[DFT-r2SCAN] amorphous InGaZnO4 of low density (4.75 g/cm³), Ga atom (with a share of the trapped electrons; neighbours O at 1.84, 1.87 and 1.90 Å; nearest metal In at 2.61 Å; 1.88 Å from the defect) at an O vacancy (charge 0; the missing O was bonded to 2 In and 1 Ga; nearest metals In at 1.5 Å, Ga at 1.9 Å, Zn at 3.0 Å, In at 3.1 Å and Ga at 3.4 Å) (remark: not checked against measurements; a learned potential made the glass; includes a lasting rearrangement of the glass; with the core hole its sign may differ): initial-state contribution to the Ga 1s binding energy shift from the average over Ga atoms in the defect-free film = -0.04 eV, initial-state Ga 1s core-level binding energy shift relative to the same atom in the defect-free structure = -0.04 eV